{"compound": "amorphous SiO2 with 4.1 OH/nm²", "system": "bis(cyclopentadienyl)cobalt adsorbed on a full inhibitor layer of bis(dimethylamino)dimethylsilane (bound by SiMe2(NMe2)2 + H* → SiC4H12N* + C2H7N; 2.1 per nm²), less one molecule per cell,, 1.45 nm² cell", "method": "transition-state theory on r2SCAN+rVV10", "remark": "not checked against measurements; one patch of a glass that a learned potential made; the reference layer relaxed to a lower form; the slab has a lower form; with estimated vibrations", "Arrhenius activation energy of molecular desorption at 250 °C [eV]": 0.55, "lg(A/s⁻¹) for desorption of the undissociated molecule, T = 250 °C": 16.2, "base-10 logarithm of the rate constant for desorption of the intact molecule in s⁻¹ at 150 °C": 9.5, "base-10 logarithm of the rate constant for desorption of the intact molecule in s⁻¹ at 250 °C": 10.8, "base-10 logarithm of the rate constant for desorption of the intact molecule in s⁻¹ at 350 °C": 11.7}
{"compound": "bare TiN(100)", "system": "MoO2Cl2 adsorbed on a full inhibitor layer of 1,2,4-triazole (bound by triazole → C2H2N3* + ½ H2; 5.6 per nm²), less one molecule per cell,, 1.78 nm² cell", "method": "transition-state theory on rev-vdW-DF2//r2SCAN+rVV10", "remark": "not checked against measurements; with estimated vibrations", "Arrhenius activation energy of molecular desorption at 400 °C [eV]": 1.26, "base-10 logarithm of the rate constant for desorption of the intact molecule in s⁻¹ at 250 °C": 6.9, "base-10 logarithm of the rate constant for desorption of the intact molecule in s⁻¹ at 400 °C": 9.7, "base-10 logarithm of the rate constant for desorption of the intact molecule in s⁻¹ at 550 °C": 11.4}
{"compound": "amorphous Al2O3 with 7.2 OH/nm²", "system": "MoCl5 adsorbed on a full inhibitor layer of trichloro(propyl)silane (bound by Si(nPr)Cl3 + H* → SiC3H7Cl2* + HCl; 2.7 per nm²), 1.11 nm² cell", "method": "transition-state theory on optB88-vdW//r2SCAN+rVV10", "remark": "not checked against measurements; one patch of a glass that a learned potential made; the slab has a lower form; with estimated vibrations", "Arrhenius activation energy of molecular desorption at 400 °C [eV]": 0.92, "base-10 logarithm of the rate constant for desorption of the intact molecule in s⁻¹ at 250 °C": 7.6, "base-10 logarithm of the rate constant for desorption of the intact molecule in s⁻¹ at 400 °C": 9.6, "base-10 logarithm of the rate constant for desorption of the intact molecule in s⁻¹ at 550 °C": 10.9}
{"compound": "amorphous Si3N4 surface with 4.3 NH2 nm⁻² and 4.3 NH nm⁻²", "system": "MoCl5 adsorbed on a full inhibitor layer of butylamine (bound by BuNH2 → C4H11N*; 1.7 per nm²), 1.16 nm² cell", "method": "transition-state theory on optB88-vdW//r2SCAN+rVV10", "remark": "not checked against measurements; one patch of a glass that a learned potential made; the slab has a lower form; with estimated vibrations", "Arrhenius activation energy of molecular desorption at 400 °C [eV]": 2.27, "base-10 logarithm of the rate constant for desorption of the intact molecule in s⁻¹ at 250 °C": -2.8, "base-10 logarithm of the rate constant for desorption of the intact molecule in s⁻¹ at 400 °C": 2.1, "base-10 logarithm of the rate constant for desorption of the intact molecule in s⁻¹ at 550 °C": 5.2}
{"compound": "bare W(110)", "system": "Mo(CO)6 adsorbed on a full inhibitor layer of 3-hexyne (bound by hexyne → C6H9* + ½ H2; 3.4 per nm²), 1.48 nm² cell", "method": "transition-state theory on r2SCAN+rVV10", "remark": "not checked against measurements; with estimated vibrations", "Arrhenius activation energy of molecular desorption at 250 °C [eV]": 0.37, "lg(A/s⁻¹) for desorption of the undissociated molecule, T = 250 °C": 16.4, "base-10 logarithm of the rate constant for desorption of the intact molecule in s⁻¹ at 150 °C": 12.0, "base-10 logarithm of the rate constant for desorption of the intact molecule in s⁻¹ at 250 °C": 12.8}
{"compound": "amorphous Ta2O5 with 4.7 OH/nm²", "system": "bis(ethylcyclopentadienyl)ruthenium adsorbed on a full inhibitor layer of butylphosphonic acid (bound by BuPO3H2 + OH* → PC4H10O3* + H2O; 4.7 per nm²), 1.27 nm² cell", "method": "transition-state theory on HSE06-D3(BJ)//r2SCAN+rVV10", "remark": "not checked against measurements; one patch of a glass that a learned potential made; the slab has a lower form; with estimated vibrations", "Arrhenius activation energy of molecular desorption at 250 °C [eV]": 0.57, "base-10 logarithm of the rate constant for desorption of the intact molecule in s⁻¹ at 150 °C": 11.4, "base-10 logarithm of the rate constant for desorption of the intact molecule in s⁻¹ at 250 °C": 12.7}
{"compound": "hydroxylated ZrO2(-111) in the monoclinic phase, with 4.5 bridging OH/nm²", "system": "bis(tert-butylimido)bis(dimethylamido)molybdenum adsorbed, 1.33 nm² cell", "method": "transition-state theory on HSE06-D3(BJ)//r2SCAN+rVV10", "remark": "not checked against measurements; includes a rearrangement of the surface", "Arrhenius activation energy of molecular desorption at 250 °C [eV]": 2.30, "base-10 logarithm of the rate constant for desorption of the intact molecule in s⁻¹ at 150 °C": -2.8, "base-10 logarithm of the rate constant for desorption of the intact molecule in s⁻¹ at 250 °C": 2.4, "base-10 logarithm of the rate constant for desorption of the intact molecule in s⁻¹ at 350 °C": 5.9, "base-10 logarithm of the rate constant for desorption of the intact molecule in s⁻¹ at 450 °C": 8.5}
{"compound": "amorphous HfO2 with 6.7 OH/nm²", "system": "(cyclopentadienyl)tris(dimethylamido)hafnium adsorbed on a full inhibitor layer of aniline (bound by aniline + OH* → C6H6N* + H2O; 4.2 per nm²), less one molecule per cell,, 1.19 nm² cell", "method": "transition-state theory on ωB97M-V//r2SCAN+rVV10", "remark": "not checked against measurements; one patch of a glass that a learned potential made; with estimated vibrations", "Arrhenius activation energy of molecular desorption at 250 °C [eV]": 0.83, "base-10 logarithm of the rate constant for desorption of the intact molecule in s⁻¹ at 150 °C": 9.3, "base-10 logarithm of the rate constant for desorption of the intact molecule in s⁻¹ at 250 °C": 11.2, "base-10 logarithm of the rate constant for desorption of the intact molecule in s⁻¹ at 350 °C": 12.4}
{"compound": "amorphous WO3 with 4.1 × 10¹⁴ OH/cm² (model of W native oxide)", "system": "MoCl5 adsorbed on a full inhibitor layer of bis(dimethylamino)dimethylsilane (bound by SiMe2(NMe2)2 + 2 H* → SiC4H13N* + C2H7N; 2.0 per nm²), less one molecule per cell,, 1.46 nm² cell", "method": "transition-state theory on r2SCAN+rVV10", "remark": "not checked against measurements; one patch of a glass that a learned potential made; with estimated vibrations", "Arrhenius activation energy of molecular desorption at 400 °C [eV]": 1.77, "lg(A/s⁻¹) for desorption of the undissociated molecule, T = 400 °C": 17.3, "base-10 logarithm of the rate constant for desorption of the intact molecule in s⁻¹ at 250 °C": 0.2, "base-10 logarithm of the rate constant for desorption of the intact molecule in s⁻¹ at 400 °C": 4.1, "base-10 logarithm of the rate constant for desorption of the intact molecule in s⁻¹ at 550 °C": 6.5}
{"compound": "bare copper(111)", "system": "bis(ethylcyclopentadienyl)ruthenium adsorbed on a full inhibitor layer of 3-hexyne (bound by hexyne → C6H9* + ½ H2; 2.7 per nm²), 1.48 nm² cell", "method": "transition-state theory on r2SCAN+rVV10", "remark": "not checked against measurements; with estimated vibrations", "Arrhenius activation energy of molecular desorption at 250 °C [eV]": 0.56, "lg(A/s⁻¹) for desorption of the undissociated molecule, T = 250 °C": 18.2, "base-10 logarithm of the rate constant for desorption of the intact molecule in s⁻¹ at 150 °C": 11.5, "base-10 logarithm of the rate constant for desorption of the intact molecule in s⁻¹ at 250 °C": 12.8}
{"compound": "native cobalt oxide, modelled as wurtzite CoO(0001) with 5.7 bridging OH/nm²", "system": "acetic acid adsorbed, 1.40 nm² cell", "method": "transition-state theory on r2SCAN+rVV10", "remark": "not checked against measurements", "Arrhenius activation energy of molecular desorption at 250 °C [eV]": 0.76, "lg(A/s⁻¹) for desorption of the undissociated molecule, T = 250 °C": 17.3, "base-10 logarithm of the rate constant for desorption of the intact molecule in s⁻¹ at 150 °C": 8.3, "base-10 logarithm of the rate constant for desorption of the intact molecule in s⁻¹ at 250 °C": 10.1, "base-10 logarithm of the rate constant for desorption of the intact molecule in s⁻¹ at 350 °C": 11.2, "base-10 logarithm of the rate constant for desorption of the intact molecule in s⁻¹ at 450 °C": 12.0}
{"compound": "Ru(0001)-(1×1)-H with H in fcc sites", "system": "bis(ethylcyclopentadienyl)ruthenium adsorbed, 1.01 nm² cell", "method": "transition-state theory on r2SCAN+rVV10", "remark": "not checked against measurements; another reaction may be faster", "Arrhenius activation energy of molecular desorption at 250 °C [eV]": 0.86, "lg(A/s⁻¹) for desorption of the undissociated molecule, T = 250 °C": 16.9, "base-10 logarithm of the rate constant for desorption of the intact molecule in s⁻¹ at 150 °C": 6.6, "base-10 logarithm of the rate constant for desorption of the intact molecule in s⁻¹ at 250 °C": 8.6, "base-10 logarithm of the rate constant for desorption of the intact molecule in s⁻¹ at 350 °C": 9.9, "base-10 logarithm of the rate constant for desorption of the intact molecule in s⁻¹ at 450 °C": 10.8}
{"compound": "bare molybdenum(110)", "system": "HfCl4 adsorbed on a full inhibitor layer of butanal (bound by butanal → C4H7O* + ½ H2; 5.9 per nm²), 1.54 nm² cell", "method": "transition-state theory on optB88-vdW//r2SCAN+rVV10", "remark": "not checked against measurements; with estimated vibrations", "Arrhenius activation energy of molecular desorption at 250 °C [eV]": 0.49, "base-10 logarithm of the rate constant for desorption of the intact molecule in s⁻¹ at 150 °C": 10.6, "base-10 logarithm of the rate constant for desorption of the intact molecule in s⁻¹ at 250 °C": 11.7, "base-10 logarithm of the rate constant for desorption of the intact molecule in s⁻¹ at 350 °C": 12.5}
{"compound": "amorphous TiO2 with 4.1 OH/nm²", "system": "MoCl5 adsorbed on a full inhibitor layer of acetic acid (bound by AcOH + OH* → C2H3O2* + H2O; 4.1 per nm²), 1.46 nm² cell", "method": "transition-state theory on HSE06-D3(BJ)//r2SCAN+rVV10", "remark": "not checked against measurements; one patch of a glass that a learned potential made; with estimated vibrations", "Arrhenius activation energy of molecular desorption at 400 °C [eV]": 1.01, "base-10 logarithm of the rate constant for desorption of the intact molecule in s⁻¹ at 250 °C": 8.6, "base-10 logarithm of the rate constant for desorption of the intact molecule in s⁻¹ at 400 °C": 10.8, "base-10 logarithm of the rate constant for desorption of the intact molecule in s⁻¹ at 550 °C": 12.1}